Calculated properties

compound & space group & functional & nearest neighbours (La–In) [Å] & nearest neighbours (Ca–La) [Å] \\
\hline
In5La6Ca & Immm & DFT (r2SCAN) & 3.33 & 3.56 \\